Calculated properties

At the PBEsol level, Fe2O3 (R-3c) (-3% biaxial strain in the (0001) plane, other dimensions held) shows a mean NN distance of 1.838 Å, a shortest O–neighbor distance in the first coordination shell of 1.838 Å and a largest O–ligand distance in the first coordination shell of 1.919 Å.

According to PBE, a sheet of TiReS4 has a mean NN distance of 2.394 Å, a thickness t measured between outermost atomic centres of 3.087 Å, a cell parameter a of 3.202 Å, a b lattice parameter of 5.642 Å and a mean Ti-site bond distance (CN = 6) of 2.428 Å.

At the PBE+D3(BJ) level, Zr2Pt3S2Se8 (P-3m1) (+3.6% uniaxial strain along [11-20], other dimensions held) shows a mean NN distance of 2.552 Å, a shortest Pt–neighbor distance in the first coordination shell of 2.510 Å and a largest Pt–ligand distance in the first coordination shell of 2.541 Å.

According to r²SCAN+D3(BJ), TiPt3SSe7 (No. 6) (+2.4% [010] uniaxial strain, lateral dimensions fixed) has a mean NN distance of 2.473 Å, a shortest Ti–neighbor distance in the first coordination shell of 2.325 Å and a largest Ti–ligand distance in the first coordination shell of 2.726 Å.

At the PBEsol level, ordered Cd0.5Zn0.5Te (No. 115) (with the lattice vectors of HgZnTe2) shows a mean NN distance of 2.686 Å and a mean Cd-site bond distance (CN = 4) of 2.793 Å.

At the PBE level, a sheet of SnO (biaxially strained in plane by +6%) shows a mean NN distance of 2.316 Å, a thickness t measured between outermost atomic centres of 2.193 Å, a shortest O–neighbor distance in the first coordination shell of 2.316 Å and a largest O–ligand distance in the first coordination shell of 2.316 Å.

According to PBE, Sn4CdS3Te2 (No. 160) (with the lattice vectors of Sn4GeS3Te2) has a mean NN distance of 2.914 Å and a mean Cd-site bond distance (CN = 6) of 2.858 Å.

According to PBE, SmB5P (No. 99) (+3.6% [001] uniaxial strain, lateral dimensions fixed) has a mean NN distance of 1.878 Å, a shortest P–neighbor distance in the first coordination shell of 1.910 Å and a largest P–ligand distance in the first coordination shell of 2.066 Å.

At the r2SCAN level, a sheet of CdTeMoO6 (uniaxial ΔL/L0 = +1.5% along the in-plane direction orthogonal to a shortest lattice vector) shows a mean NN distance of 1.863 Å, a thickness t measured between outermost atomic centres of 7.841 Å, a shortest O–neighbor distance in the first coordination shell of 1.709 Å, a largest O–ligand distance in the first coordination shell of 1.887 Å and an in-plane strain perpendicular to the loading direction of -1.314 %.

According to PBE, W2Mg3 (Fmmm) (on the lattice of W2Al3) has a mean NN distance of 2.696 Å and a mean Mg-site bond distance (CN = 14) of 2.918 Å.

At the PBEsol level, hexagonal LiI (-2.25% biaxial (0001) strain at constant perpendicular cell length) shows a mean NN distance of 2.700 Å, a shortest I–neighbor distance in the first coordination shell of 2.700 Å and a largest I–ligand distance in the first coordination shell of 2.709 Å.

According to PBE, a sheet of MoSe2 has a mean NN distance of 2.541 Å, a thickness t measured between outermost atomic centres of 3.339 Å, a cell parameter a of 3.318 Å and a mean Se-site bond distance (CN = 3) of 2.541 Å.